Calculated properties

crystal  case  theory  remark  initial-state In 1s binding-energy shift (relative to its element's mean in the defect-free film) [eV]  initial-state In 1s binding-energy shift (relative to the same atom without the defect) [eV]
amorphous indium gallium zinc oxide with an atomic ratio of In:Ga:Zn = 2:1:1  In atom (bonded to 6 O; 3.89 Å from the defect) at an O vacancy (charge 0; the missing O was bonded to 2 In and 1 Ga; nearest metals Ga at 1.6 Å, In at 1.7 Å, In at 2.2 Å, Zn at 3.8 Å and In at 3.9 Å)  r2SCAN meta-GGA  not checked against measurements; a learned potential made the glass; with the core hole its sign may differ  0.26  0.06
low-density non-crystalline InGaZnO₄ (mass density 5.53 g/cm³)  In atom (with a share of the trapped electrons; neighbours O at 2.15, 2.15, 2.15 and 2.47 Å; nearest metal In at 2.75 Å; 2.03 Å from the defect) at an O vacancy (charge 0; the missing O was bonded to 2 In and 1 Ga; nearest metals In at 1.5 Å, In at 2.0 Å, Ga at 2.9 Å, Ga at 3.2 Å and In at 3.2 Å)  r2SCAN meta-GGA  not checked against measurements; a learned potential made the glass; with the core hole its sign may differ  0.33  0.05